When the Ge-Ge + 2F complex at a regular bond near the nitrided GeO2/Ge(001) interface (1.1 Å from interface 2 on the Ge side) is calculated with HISS (remark: one site in one model; its rebonding leaves an atom further out short of a bond; includes a wider rearrangement of the stack; not checked against measurements), the energy required to remove 2 F as free atoms, with the charge staying at +1 is 7.11 eV.
We ran HISS on O vacancy with 2 added F atoms near the monoclinic HfO2(001)/amorphous SiO2 interface (distance to interface 1 = 1.5 Å, in m-HfO2) (remark: one site in one model; not checked against measurements) and found that its energy required to remove 2 F as free atoms, with the charge staying at 0 is 12.61 eV, its energy required to remove 2 F as free atoms, with the charge staying at -1 is 12.39 eV, its energy required to remove 2 F as free atoms, with the charge staying at -2 is 12.29 eV and its binding energy (positive if bound) relative to 2 free F atoms (Fermi level at the CBM of monoclinic HfO2) is 12.39 eV.
When an O vacancy with added 2 F near the interface of orthorhombic Hf0.5Zr0.5O2(100) on amorphous Al2O3 (0.0 Å into the amorphous Al2O3 from interface 1) is calculated with r2SCAN (remark: one site in one model; a lower structure may be missing; includes a wider rearrangement of the stack; not checked against measurements), the energy required to remove 2 F as free atoms, with the charge staying at +2 is 6.36 eV and the binding energy (positive if bound) relative to 2 free F atoms (Fermi level at the VBM of orthorhombic Hf0.5Zr0.5O2) is 6.36 eV.
We ran HSE06+D3(BJ) on the V_S + 2F defect close to the a-Al2O3/1L-MoS2 interface (1.5 Å from interface 1 in monolayer MoS2) (remark: one site in one model; includes a wider rearrangement of the stack; its depth differs with its charge; not checked against measurements) and found that its energy required to remove 2 F as free atoms, with the charge staying at 0 is 7.86 eV, its binding energy (positive if bound) relative to 2 free F atoms (Fermi level at the VBM of monolayer MoS2) is 7.75 eV and its binding energy (positive if bound) relative to 2 free F atoms (Fermi level at mid-gap of monolayer MoS2) is 7.86 eV.